Computed values

compound, case, theory, remark, ¹¹⁵In nuclear quadrupole coupling constant (C_Q) [MHz], quadrupolar asymmetry parameter ηQ
amorphous InGaZnO4 (cooled at 3 K/ps), "In atom (bonded to 5 O at 2.03 to 2.27 Å), defect-free, quenched sample 5", DFT-r2SCAN, "such values missed their lab check, which had only other elements; a learned potential made the glass", 155, 0.27